Computed values

In₃Al₂B₃P₈ in P222 was studied in MS-B86bl, where its calculated minimum direct band gap equals 0.870 eV.

double perovskite tricalcium tungstate ((100)-plane biaxial strain: +0.5%) was studied in r²SCAN, where its me* equals 1.17 m_e.

ZrNb₂WC₄ in C2/m was studied in HSE, where its calculated band-gap energy equals 0.00 eV.

ordered MnSe₀.₅Te₀.₅ in P3m1 was studied in HISS (remark: not the ground state), where its mean atomic volume equals 29.7 Å^3/atom.